{"formula": "the reactant complex of the gas-phase protolysis Rh(CH3O)2F4 + CH3OH → Rh(CH3O)3F3 + HF", "case": "quartet", "xc": "ωB97X-D3(BJ)", "length of the Rh–F bond that is cleaved in the reaction [angstrom]": 2.09, "Mayer bond order of the Rh–F bond broken in the reaction": 0.34, "length of the H–O bond that is cleaved in the reaction [angstrom]": 1.34, "Mayer bond order of the H–O bond broken in the reaction": 0.34, "separation of the rhodium and oxygen atoms between which the reaction forms a bond [angstrom]": 3.69, "MBO of the Rh–O bond that forms in the reaction": 0.00}
{"formula": "the reactant complex of the gas-phase protolysis Rh(NH2)3F3 + NH3 → Rh(NH2)4F2 + HF", "case": "doublet", "xc": "ωB97X-D3(BJ)", "remark": "spin-contaminated", "length of the Rh–F bond that is cleaved in the reaction [angstrom]": 1.96, "Mayer bond order of the Rh–F bond broken in the reaction": 0.63, "length of the H–N bond that is cleaved in the reaction [angstrom]": 1.02, "Mayer bond order of the H–N bond broken in the reaction": 0.98, "separation of the rhodium and nitrogen atoms between which the reaction forms a bond [angstrom]": 3.62, "MBO of the Rh–N bond that forms in the reaction": 0.00}